{"compound": "α-cristobalite SiO2(101) with 4.9 single silanols per nm²", "system": "band of the symmetric Mo-Cl stretch of Cl bonded to Mo (one mode per cell) at the reacting site before the step O-MoCl4* + H2O + H2O → O-MoCl3(OH)* + HCl + H2O (earlier: MoCl5 binds at O-H and loses Cl as HCl), 1.6 nm² cell", "method": "rev-vdW-DF2", "mean length of the stretching bonds [Å]": 2.260}
{"compound": "otherwise H-covered Si(001)-2×1", "system": "band of the Si-H stretch of SiH bonded to two Si (one mode per cell) at the reacting site after the step Cl* + H* → HCl(g) (with both atoms from the first of two neighbouring top atoms that aren't dimerised (SiH-Cl and SiH-H); each site atom also has an outer H), 2.4 nm² cell", "method": "PBEsol", "remark": "the product may have lower forms", "mean length of the stretching bonds [Å]": 1.508}